DFT-PBE predicts that a neutral P vacancy (next to 3 Be and 1 Ge) in BeGeAsP (space group Pm) (32-atom cell) has an average outward relaxation of the first-neighbor shell around the defect of 0.259 Å and a largest displacement magnitude among host-lattice atoms of 0.514 Å. DFT-PBE predicts that a neutral Al-on-Ga antisite (Al_Ga) in AlGaP₂ (space group R3m, #160) (28-site supercell) has an average outward relaxation of the first-neighbor shell around the defect of -0.005 Å and a largest displacement magnitude among host-lattice atoms of 0.005 Å. DFT-PBE predicts that the neutral Si vacancy (V_Si) (site 5 of 6) in SnGe₉Si₆ (space group P3m1, #156) (48-site supercell) has an average outward relaxation of the first-neighbor shell around the defect of -0.288 Å and a largest displacement magnitude among host-lattice atoms of 0.573 Å. rev-vdW-DF2 predicts that a neutral Mo-on-Te antisite (Mo_Te) (site 2 of 4) in MoSTe (space group P3m1, #156) (36-site supercell) has an average outward relaxation of the first-neighbor shell around the defect of -0.147 Å and a largest displacement magnitude among host-lattice atoms of 0.156 Å. DFT-PBEsol gives a neutral Si vacancy (site 4 of 5) in GeSi5 (space group P3m1) (24-atom cell) an average outward relaxation of the first-neighbor shell around the defect of -0.219 Å and a largest displacement magnitude among host-lattice atoms of 0.513 Å. DFT-r2SCAN gives the neutral W vacancy (V_W) in W₂B (space group I4/mcm, #140) (24-site supercell) an average outward relaxation of the first-neighbor shell around the defect of -0.040 Å and a largest displacement magnitude among host-lattice atoms of 0.111 Å. r2SCAN+rVV10 gives a neutral Te-on-Se antisite (Te_Se) (next to 3 Mo) in MoTaSe₂Te₂ (space group P3m1, #156) (24-site supercell) an average outward relaxation of the first-neighbor shell around the defect of 0.054 Å and a largest displacement magnitude among host-lattice atoms of 0.113 Å. DFT-PBE predicts that a neutral Pd vacancy in PdNi2 (space group P-3m1) (27-atom cell) has an average outward relaxation of the first-neighbor shell around the defect of -0.043 Å and a largest displacement magnitude among host-lattice atoms of 0.062 Å. DFT-PBE predicts that the neutral In vacancy (V_In) in InCuAu₂ (space group P4/mmm, #123) (+1% biaxial strain in the (001) plane, 32-atom supercell) has an average outward relaxation of the first-neighbor shell around the defect of -0.102 Å and a largest displacement magnitude among host-lattice atoms of 0.194 Å. DFT-r2SCAN gives a neutral Cd vacancy (11-fold site) in Au5Cd8 (space group I-43m) (26-atom cell) an average outward relaxation of the first-neighbor shell around the defect of -0.148 Å and a largest displacement magnitude among host-lattice atoms of 0.512 Å. DFT-PBEsol predicts that a neutral Hf vacancy in HfTi2N3 (space group P-3m1) (48-atom cell) has an average outward relaxation of the first-neighbor shell around the defect of 0.057 Å and a largest displacement magnitude among host-lattice atoms of 0.086 Å. DFT-r2SCAN gives the neutral Ag vacancy (V_Ag) (site 2 of 3) in Sn₂Cu₃Ag₃ (space group Pm, #6) (32-site supercell) an average outward relaxation of the first-neighbor shell around the defect of -0.073 Å and a largest displacement magnitude among host-lattice atoms of 0.431 Å. DFT-PBE gives the neutral Ga vacancy (V_Ga) in GaIn₃O₆ (space group R3, #146) (40-site supercell) an average outward relaxation of the first-neighbor shell around the defect of 0.218 Å and a largest displacement magnitude among host-lattice atoms of 0.257 Å. DFT-r2SCAN predicts that a neutral Ti-on-Zr antisite (Ti_Zr) in TiZrHf₂N₄ (space group C2/m, #12) (32-site supercell) has an average outward relaxation of the first-neighbor shell around the defect of -0.042 Å and a largest displacement magnitude among host-lattice atoms of 0.048 Å. DFT-PBE predicts that a neutral N-on-P antisite (N_P) in chalcopyrite-type LiPN₂ (32-site supercell) has an average outward relaxation of the first-neighbor shell around the defect of -0.145 Å and a largest displacement magnitude among host-lattice atoms of 0.149 Å. DFT-r2SCAN predicts that the neutral P vacancy (V_P) in Ca₃PI₃ (space group I4₁32, #214) (28-site supercell) has an average outward relaxation of the first-neighbor shell around the defect of 0.097 Å and a largest displacement magnitude among host-lattice atoms of 0.099 Å.